{"compound": "V6Mo5Si", "space_group": "Immm, orthorhombic", "method": "r2SCAN meta-GGA", "computed energy gap [eV]": 0.00}
{"compound": "KAs4O6I", "space_group": "P6/mmm, hexagonal", "method": "HSE06 hybrid DFT", "computed energy gap [eV]": 3.63}
{"compound": "CuMg7O8", "space_group": "P4/mmm, tetragonal", "method": "HSE06 hybrid DFT", "computed energy gap [eV]": 0.81}
{"compound": "YScO3", "space_group": "R-3", "method": "HSE06 hybrid DFT", "computed energy gap [eV]": 6.21, "experimental value": "YScO3 (phase not stated): band gap = 5.8 eV (film, co-sputtered on Ge)"}